Simulation summary

Task: estimate the r2SCAN meta-GGA result for Sn$_{2}$Pt$_{2}$La (P4/nmm).
Answer: magnetic moment 0.00 μ_B/atom

Q: What does HSE06+D3 give for Zn$_{4}$Se$_{2}$I$_{3}$Br (C2)?
A: The magnetic moment is 0.00 μ_B/atom.